| Formula | Symmetry | Case | Theory | Remark | Result |
|---|---|---|---|---|---|
| Pt2Al3 | P-3m1 | free-standing 0.98 nm diameter [2-1-10] nanowire, 20 atoms per repeat, as Al12Pt8, 300 K, current along the wire | PBEsol + non-self-consistent spin-orbit coupling on rescaled r2SCAN geometries | not checked against measurements; partly reconstructed from the ideal cut | ballistic electrical conductance for a chemical potential shift of -0.2 eV 5.36 G₀; ballistic electrical conductance for a chemical potential shift of -0.1 eV 6.31 G₀; ballistic electrical conductance for a chemical potential shift of +0.1 eV 5.21 G₀; ballistic electrical conductance for a chemical potential shift of +0.2 eV 5.50 G₀ |
| amorphous In-Ga-Zn oxide (In:Ga:Zn = 2:3:1) | - | O atom (bonded to 2 In and 1 Ga at 1.85 to 2.12 Å), defect-free, quenched sample 4 | LAK on r2SCAN geometries | such values missed their lab check; a learned potential made the glass | oxygen-17 quadrupolar coupling C_Q 4.20 MHz |
| amorphous mixed oxide of indium, gallium and zinc in the atomic proportions 1:4:1 | - | O atom (bonded to 3 Ga; 2.32 Å from the defect) at interstitial H (charge -1; as H on metal; nearest metals Ga at 1.6 Å, Ga at 1.8 Å, Zn at 2.8 Å, Ga at 3.1 Å and In at 3.2 Å) | r²SCAN | such values missed their lab check; a learned potential made the glass; usually not the lowest form at this charge | oxygen-17 quadrupolar coupling C_Q 5.95 MHz; asymmetry parameter of the nuclear quadrupole interaction 0.16 |
| single Pd adatom at a close-packed step of Pt(100) | - | - | r2SCAN+rVV10 | this method missed its lab check on barriers; the program warned about an electronic state | migration barrier on the upper terrace, by hopping 0.850 eV; Ea for hopping along the step foot 0.539 eV; E_hop for descent over the step (from the upper edge) 1.058 eV; ES barrier for descent by hopping, E_saddle(step) − E_saddle(terrace) 0.199 eV; Ea for step descent by exchange (initial state at the upper step edge) 1.180 eV; ES barrier for descent by exchange, E_saddle(step) − E_saddle(terrace) 0.321 eV |
| InSb:Te (F-43m, N_Te = 9.0×10²⁰ cm⁻³, 6.25% of Sb sites) | - | periodic array of neutral dopants, at the undoped r2SCAN+rVV10 lattice, no spin-orbit coupling | HSE06 on r2SCAN geometries | not checked against measurements | height of the Fermi level above the conduction band bottom for rigid-band doping of the pure crystal to the same free-electron density 1.124 eV; rigid-band density of states at the Fermi level of the undoped host at the same electron concentration 3.9e+21 per eV per cm³ |
| amorphous As2Se3 | - | reaction As-As + HCl → As-Cl + H-As of one molecule with one As-As bond, mean over 3 typical bonds | PBE0-D3(BJ) on r2SCAN+rVV10 geometries | the same calculation in r2SCAN+rVV10 missed its lab check on reaction energies; a learned potential made the glass; many such bonds gave no path; at some sites the attacked bond doesn't fully break | energy change on reaction, starting from the free gas and the gas-free glass (negative when favoured) 0.24 eV |
| N3Nb4 | I4/mmm, no. 139 | point defect Mo_i | PBEsol on r2SCAN geometries | not checked against measurements | solution energy of Mo relative to bulk Mo 7.06 eV |
| interstitial H in non-crystalline In-Ge oxide of metal ratio In:Ge = 5:1 | - | mean over sites | HSE06 | a learned potential made the glass; not checked against measurements; some of its traps are shallow in r2SCAN, and may ionise in a larger cell | formation energy difference ΔEf (OH adjacent to two trapped electrons − hydride, q = -1) -0.70 eV |
| the reaction Ru(CH3)Cp(CO)2* → RuCp(CO)2* + CH3* on Ru(0001) precovered with 1.9 (Cp) per nm² | - | 1.59 nm² cell | r2SCAN+rVV10//rev-vdW-DF2 | the same calculation in rev-vdW-DF2 missed its lab check on clean surfaces' barriers | reaction barrier measured from the adsorbed reactant 0.64 eV; transition-state energy relative to the gas-phase reactant -2.73 eV |
| baddeleyite-type HfO2 | - | Mg_Hf–V_O, on the O site with 3 Hf neighbours at a mean 2.08 Å, net spin 1 μB at charge +1 and 0 μB at charge 0 | HISS + one-dimensional multiphonon theory with HSE06 coupling | one charge is never the lowest (negative U); the host also self-traps holes; near or past the s-wave limit, so it only shows fast capture; such values missed their lab check badly, and real capture can be far faster | direct multiphonon hole capture cross-section at 300 K, charge state 0 4.6e-14 cm² |
| alpha-quartz SiO2 | P3221 | Ga on Si's site next to Ge on Si's site, charge 0, spin 1/2, about C1 symmetry, nucleus: Si with 4 O at 1.60 to 1.62 Å, 3.62 Å from the atom with the most spin | PBEsol on HSE06 geometries | HSE06, which gave the structure, may spread the hole too far | local spin population from Voronoi analysis 0.000 electrons |
| hafnon (HfO4Si) | - | Al_Si–Ti_Hf, charge -1, Cs symmetry, local vibrational mode: the 2nd highest of 2, in a phonon gap | HSE06 at r2SCAN's lattice | its lab check passed, but had no case like this | harmonic frequency 770 cm^-1 |
| bare Si(100), with buckled dimers (p(2×2)) | - | one impact of a neutral 75 eV Ar atom, incident along the normal, on a line that passes 1.79 Å from Si at the top and 0.84 Å from Si 1.4 Å below the top, slab at 0 K | r2SCAN molecular dynamics | the slab is thin for this impact; one trajectory, not a mean | total kinetic energy of the atoms remaining at the end of the 579 fs trajectory 12.57 eV; change in potential energy ΔU at the end of the trajectory, t = 579 fs 26.33 eV; energy transferred to the surrounding solid, modelled by damping, over the full 579 fs trajectory 33.57 eV |
| surface reaction C2H5(ads) + O(ads) → CH3CH(ads) + OH(ads) on Ir(100) | - | - | rev-vdW-DF2 | not checked against measurements | ΔEr (each adsorbed species calculated separately) -0.52 eV |
| Ge(100)-(2×1), with one H on each dimer atom | - | reaction Ge-H* + SiH2(NEt2)2 → Ge-SiH2(NEt2)* + HNEt2 (ligand exchange on a hydrogen-ended surface), 1.28 nm² cell | r2SCAN+rVV10 | - | d_Si-Ge (new bond, final state) 2.40 angstrom |
| β-N4Si3 | - | Al_Si–H_i, net spin 1 μB at charge -1 and 0 μB at charge -2 | r²SCAN | one charge is never the lowest (negative U); it has rearranged away from the named sites; the pair isn't bound at some charges; such values missed their lab check | energy released on relaxing charge state -1 from the equilibrium geometry of charge state -2 to its own 1.89 eV; energy released on relaxing charge state -2 from the equilibrium geometry of charge state -1 to its own 1.69 eV |
| zinc blende Si0.5Ge0.5 | - | C_Si–H_i, an ordered alloy, net spin 0 μB at charge +1 and 1 μB at charge 0 | HSE06 | the same atoms are lower as another defect | mass-weighted displacement ΔQ between charge states +1 and 0 1.65 amu^½ Å; largest shift in atomic position between the relaxed +1 and 0 charge states 0.13 angstrom |
| Mo | Im-3m | solute Ga on the (110) surface, unreconstructed, with the step along [1-11], on the vicinal (5 4 -1) surface with terraces 11.5 Å wide, one Ga per 8.1 Å of step, with Ga attached to the step as an adatom | PBEsol | - | vertical position with respect to the bulk-terminated step edge (positive upward) -0.17 angstrom; lateral position relative to the bulk-terminated step edge (lower-terrace side positive) 2.44 angstrom; closest Ga-Mo contact 2.59 angstrom |
| TS3 (aq.) of Ge-Si bond hydrolysis in cluster GeH(SiH3)(OH)-SiH3 modelling SiGe, water attack assisted by NH3 | - | 3 further explicit waters, etchant at 1 mol/L, associative path; at this point: H transfer | ωB97M-V/SMD//B3LYP-D4 | - | IAO charge on the central Ge atom 0.98 e; IAO partial charge of the leaving silicon atom -0.02 e |
| gaseous ClO3 | - | name: chlorine trioxide | G0W0@ωB97X-D3(BJ)//ωB97X-D3(BJ) | not checked against measurements | binding energy of occupied level 13, counted from the highest, with levels of like energy grouped 34.0 eV; binding energy of occupied level 14, counted from the highest, with levels of like energy grouped 39.3 eV |
| EtSH adsorbed on bare anatase TiO2(001) | - | coverage 0.78 per nm², intact | ωB97M-V//r2SCAN+rVV10 | not checked against measurements; the real surface's reconstruction is left out; the surface is metastable, as it has a lower form; at best metastable, as a reacted form is lower in r2SCAN+rVV10; a bond of the surface opens | ΔE_ads (negative means binding) -1.13 eV |
| zinc blende GaP | F-43m, no. 216 | S_P–H_i, charge 0, C3v symmetry, atom: the defect's H, with 1 Ga as neighbours | r²SCAN | - | largest wavenumber from the one-atom partial Hessian (rest of the lattice frozen) 1687 cm^-1; ν̃_E (intermediate-stiffness axis, all other atoms fixed) 813 cm^-1; lowest principal Einstein frequency of the atom with the rest of the lattice held fixed 811 cm^-1 |
| edge-site Si(OH)F-Si bond of a Si10 cluster model of H-terminated Si(100), oxidized in water by H2O2 + F⁻ | - | 3 further explicit waters, etchant at 1 mol/L, its parts already together, multistep oxidation | PBE0-D3(BJ)/SMD//B3LYP-D4 | this method missed its lab check | Gibbs free energy barrier at 25 °C (largest rise from the reactants or any preceding minimum) 37.1 kJ mol⁻¹; log10 of the Eyring rate constant per bond (s⁻¹) at 25 °C and 1 M preassociated etchant 6.3 |
| all-amorphous HfO2-on-Al2O3 stack | - | O atom (bonded to 1 Al at 1.75 Å and 2 Hf at 2.08 to 2.13 Å; 2.1 Å from the defect's centre; 0.6 Å into the amorphous Al2O3 from the interface) at an O vacancy (charge +2; 1.9 Å into the amorphous Al2O3 from the interface) in a stack | HSE06 ΔSCF | atoms' shifts narrowly missed their lab check; one small model of the interface; includes a wider rearrangement of the stack | oxygen 1s binding energy minus its average over the interior of the amorphous Al2O3 lacking the defect -0.01 eV |